DFT results

We ran MACE-MPA-0 (machine-learned potential) on Cu3Co3FeMo in P-4m2 (remark: without LO-TO splitting) and found that its maximum zone-center phonon frequency (no LO-TO splitting) is 242 1/cm.